| Compound | System | Theory | Remark | min. d(Mo–N), adsorbate Mo to surface N [Å] |
|---|---|---|---|---|
| Mo(C6H6)2/β-Mo2N(001) (clean surface) | non-dissociative adsorption, θ = 0.69 nm⁻² | vdW-DF2 | partly dissociated, with a bond stretched by over 18%; the surface is metastable, as it has a lower form | 2.08 |